DFT results

When YAs (space group Pm-3m) (constrained to the YSb lattice) is calculated with MS2 (remark: doubtful), the Fermi-surface average of vF is 3.839 10⁵ m/s.